DFT results

Compound	Space group	Functional	Remark	Density of states within about 0.2 eV of the Fermi level [states/eV per atom]
Ca3 O6 Rh1	Fm-3m	DFT (PBEsol)	doubtful: two programs disagree under PBEsol	0.704